Computed values

According to rev-vdW-DF2, monoclinic PdSeS (P2_1/c) has a min. optical phonon freq. at Γ (imag. as negative) of 41.73 1/cm.

According to DFT-PBE, cubic ReO3 (+2% uniaxial strain along [001]) (remark: without LO-TO splitting) has a highest Γ-point phonon frequency of 701 1/cm.